Simulation summary

According to PET-MAD-S 1.6 (machine-learned potential), wurtzite SiGe has an energy relative to the I-4m2 structure of -413.7 meV/atom.
According to PBEsol, SnGe in F-43m (remark: doubtful: it includes the strain energy of another functional's geometry) has an energy relative to the I-4m2 structure of -78.94 meV/atom.